InGa7Te2Se6 in P3m1, No. 156, +1.6% (0001) biaxial strain; HSE06+D3; ε⊥ (normal to the (0001) plane) -0.367 %
ordered HfSe1.8Te0.2 in P3m1, No. 156, -2% (0001) biaxial strain; r²SCAN+D3(BJ); ε⊥ (normal to the (0001) plane) 0.881 %
Hf2Sn3S2Se8 in P3m1, No. 156, +1.5% (0001) biaxial strain; HSE06+D3; ε⊥ (normal to the (0001) plane) -0.924 %
gurimite (Ba3V2O8), -1% (0001) biaxial strain; HSE06 hybrid DFT; ε⊥ (normal to the (0001) plane) 0.700 %
TaSn2SSe5 in P3m1, No. 156, -0.75% (0001) biaxial strain; r²SCAN+D3(BJ); ε⊥ (normal to the (0001) plane) 0.505 %
Pt3O8 in R-3, No. 148, +1% (0001) biaxial strain; r2SCAN meta-GGA; ε⊥ (normal to the (0001) plane) -0.601 %
Nb4Mo2Co7 in R3m, +2.4% biaxial strain in the (0001) plane; GGA-PBEsol; ε⊥ (normal to the (0001) plane) -1.577 %
Na2CrO4 in R-3, No. 148, +0.5% (0001) biaxial strain; r2SCAN meta-GGA; ε⊥ (normal to the (0001) plane) -0.295 %
PbZn7O8 in P3m1, No. 156, +1.5% (0001) biaxial strain; r2SCAN meta-GGA; ε⊥ (normal to the (0001) plane) -1.405 %
CaCo3CuB in P6/mmm, No. 191, +1.5% (0001) biaxial strain; GGA-PBEsol; ε⊥ (normal to the (0001) plane) -1.318 %
CsCoCl3 in P63/mmc, No. 194, +0.75% (0001) biaxial strain; r2SCAN meta-GGA; ε⊥ (normal to the (0001) plane) -0.184 %
In2Al4As5Sb in P3m1, No. 156, -0.5% (0001) biaxial strain; HSE06 hybrid DFT; ε⊥ (normal to the (0001) plane) 0.234 %
La2Fe17 in R-3m, No. 166, -1% (0001) biaxial strain; GGA-PBEsol; ε⊥ (normal to the (0001) plane) 0.972 %
Xe in P63/mmc, No. 194, -2.4% (0001) biaxial strain; HSE06+D3; ε⊥ (normal to the (0001) plane) 1.008 %
Cd3Zn3Se5Te in P3m1, No. 156, +0.8% (0001) biaxial strain; HSE06 hybrid DFT; ε⊥ (normal to the (0001) plane) -0.561 %
hexagonal La2O2S, +1.5% (0001) biaxial strain; r2SCAN meta-GGA; ε⊥ (normal to the (0001) plane) -1.282 %
TiMnTe4 in P-3m1, No. 164, +1.5% (0001) biaxial strain; rev-vdW-DF2; ε⊥ (normal to the (0001) plane) -1.574 %
Mg3Hg2SeTe4 in R3m, No. 160, -2% (0001) biaxial strain; HSE06 hybrid DFT; ε⊥ (normal to the (0001) plane) 1.600 %
SbInF6 in R-3, No. 148, -2.25% (0001) biaxial strain; r2SCAN meta-GGA; ε⊥ (normal to the (0001) plane) 1.670 %
Mg3La3Pt2Pd in P-62m, No. 189, -1% (0001) biaxial strain; r2SCAN meta-GGA; ε⊥ (normal to the (0001) plane) 1.155 %
Ta4MoSSe9 in R3m, No. 160, +2.4% (0001) biaxial strain; r²SCAN+rVV10; ε⊥ (normal to the (0001) plane) -0.959 %
MgCo2BiO6 in R3, -3% biaxial strain in the (0001) plane; r2SCAN meta-GGA; ε⊥ (normal to the (0001) plane) 3.512 %